According to B3LYP-D4/C-PCM, the first intermediate in the aqueous cleavage of the Ge-O bond of Ge(OH)3-OGeH3 (a cluster model of GeO2) by water (3 further explicit waters, in pure water, associative path; at this point: adduct) has a length of the Ge–O bond to the leaving group of 1.780 Å.
At the B3LYP-D4/C-PCM level, the fourth intermediate in the aqueous cleavage of the Ge-O bond of Ge(OH)F2-OGe(OH)3 (a cluster model of GeO2) by H2O2 (keeping its O-O bond) (3 further explicit waters, etchant at 1 mol/L, associative path; at this point: adduct) shows a length of the Ge–O bond to the leaving group of 2.089 Å.